{"compound": "InNa₃Cl₆", "space_group": "R3, No. 146", "system": "Pb substitutional on Na (PbNa) (site 3 of 3), 1 in 9", "method": "DD-RSH-CAM", "computed HOMO-LUMO gap [eV]": 2.799, "total spin moment per cell [Bohr magnetons]": 1, "largest atomic spin magnetic moment [Bohr magnetons]": 0.498}